## Si(100)(2×1) with two Cl atoms per dimer (one on each Si), etch step (*Si)2(*SiCl)SiCl + HCl(g) → (*Si)(*SiCl)SiCl2 + *SiH (HCl breaking the Si-Si back bond; doped with As; As in place of a subsurface Si, two bonds from the site), 1.18 nm² cell
HSE06-D3(BJ)//r2SCAN+rVV10 results
remark: not checked against measurements; a state is metallic, and so sensitive to the k-mesh; its electronic state is in doubt
adsorption energy before reaction (negative if bound): -0.16 eV
reaction energy (from the separated reactants to the product, at the best site found): 0.21 eV

## H-covered Ge(110), reaction CH3(g) + H* → CH4(g) (abstraction by a radical) at a surface Ge atom, 1.36 nm² cell
rev-vdW-DF2//r2SCAN+rVV10 results
remark: not checked against measurements
adsorption energy before reaction (negative if bound): -0.11 eV
reaction energy (from the separated reactants to the separated products): -1.74 eV
reaction energy (from the separated reactants to the adsorbed products, before desorption): -1.83 eV
desorption energy of the gaseous product: 0.09 eV

## geminal-silanol-terminated α-quartz SiO2(0001) (9.7 OH nm⁻²), etch step (*O)SiF3 + ClF3(g) → *OClF2 + SiF4(g) (ClF3 breaking the last Si-O back bond; once the site has reacted with 1 HF), 1.44 nm² cell
HSE06-D3(BJ)//r2SCAN+rVV10 with a ωB97M-V cluster correction results
remark: not checked against measurements
adsorption energy before reaction (negative if bound): -0.31 eV
reaction energy (from the separated reactants to the separated products): 0.38 eV
reaction energy (from the separated reactants to the adsorbed products, before desorption): 0.02 eV

## clean InAs(111)B-2×2, reaction AsH2C(CH3)3(g) → AsHC(CH3)3* + H* (dissociative adsorption) at two atoms of one trimer (bare As and bare As), 1.92 nm² cell
RPBE//r2SCAN+rVV10 results
remark: not checked against measurements
adsorption energy before reaction (negative if bound): 0.24 eV
reaction energy (from the separated reactants to the product): 0.68 eV

## clean rutile GeO2(110) surface, etch step *GeF + HF(g) → *GeF-F + H (on 1 O) (HF splitting its H-F bond; once the site has reacted with 1 HF), 1.07 nm² cell
rev-vdW-DF2//r2SCAN+rVV10 results
remark: not checked against measurements; sensitive to the slab's thickness
adsorption energy before reaction (negative if bound): -0.77 eV

## β-Si3N4(0001) with 6.0 NH2 and 6.0 NH per nm², reaction N-H* + SnCl4 → N-SnCl3* + HCl (first ligand exchange), 1.50 nm² cell
r2SCAN+rVV10 results
remark: not checked against measurements
adsorption energy before reaction (negative if bound): -1.19 eV
reaction energy (from the separated reactants to the separated products): 0.17 eV
reaction energy (from the separated reactants to the adsorbed products, before desorption): 0.07 eV
desorption energy of the gaseous product: 0.10 eV

## clean InN(0001)-(2×2) surface with In adatoms, reaction CH4(g) → CH3* + H* (dissociative adsorption; CH3 goes to the In rest atom and H to the In adatom) at an adatom and the nearest rest atom (bare In and bare In), 1.30 nm² cell
r2SCAN+rVV10 results
remark: not checked against measurements; its electronic state is in doubt; the surface has already gained unpaired spins
adsorption energy before reaction (negative if bound): -0.32 eV

## uncovered GaAs (110) crystal face, etch step *GaF2 + HF(g) → *GaF2-F + H (on 1 As), where F is shared with Ga (HF splitting its H-F bond; once the site has reacted with 2 HF), 1.35 nm² cell
RPBE//r2SCAN+rVV10 results
remark: not checked against measurements
adsorption energy before reaction (negative if bound): -0.32 eV
reaction energy (from the separated reactants to the product): -0.33 eV

## Cl-covered Si0.5Ge0.5(100) surface (2×1, 1 Cl on each dimer atom), etch step (*Si)SiCl3 + HCl(g) → *SiH + SiCl4(g) (HCl breaking the last Si-Si back bond; once the site has reacted with 2 HCl), at the Si that starts bonded to Cl at 2.04, Cl at 2.04, Cl at 2.04 and Si at 2.38 Å, whose 2.38 Å bond breaks, 1.22 nm² cell
rev-vdW-DF2//r2SCAN+rVV10 results
remark: not checked against measurements; includes the strain of a crowded layer; one random arrangement of the alloy
adsorption energy before reaction (negative if bound): -0.17 eV

## (-111) surface of β-ZrF4, ligand transfer F* + AlH(CH3)2 → H* + AlF(CH3)2, which hands H to a top Zr atom (originally bonded to 6 F), 1.80 nm² cell
HSE06-D3(BJ)//r2SCAN+rVV10 results
remark: not checked against measurements
adsorption energy before reaction (negative if bound): -1.55 eV
reaction energy (from the separated reactants to the separated products): 0.52 eV
reaction energy (from the separated reactants to the adsorbed products, before desorption): -1.13 eV
desorption energy of the gaseous product: 1.66 eV
reaction energy (from the separated reactants to the separated products, in the surface's lowest form found): 0.34 eV

## hydroxylated m-HfO2(001), OH_br density = 7.6 nm⁻² (br = bridging), reaction O-H* + Ta(NtBu)(NEt2)3 → O-Ta(NtBu)(NEt2)2* + HNEt2 (first ligand exchange), 1.06 nm² cell
r2SCAN+rVV10 results
remark: not checked against measurements
adsorption energy before reaction (negative if bound): -1.70 eV
reaction energy (from the separated reactants to the separated products): -0.79 eV
reaction energy (from the separated reactants to the separated products, at the best site found): -2.61 eV
reaction energy (from the separated reactants to the adsorbed products, before desorption): -1.88 eV
desorption energy of the gaseous product: 1.09 eV